SmTlTe2 (R-3m): theory against experiment

Lattice constant a. Calculations give 4.483 Å with PBEsol. Experiment gives 4.52 Å (α-NaFeO2 type).

Lattice constant c. Calculations give 23.47 Å with PBEsol. Measurements give 24.24 Å (α-NaFeO2 type).

Density. Calculations give 7.22 g/cm³ with r2SCAN+rVV10, 7.03 g/cm³ with r2SCANh and 7.438 g/cm³ with PBEsol. Experiment gives 7.08 g/cm³ (α-NaFeO2 type, X-ray density).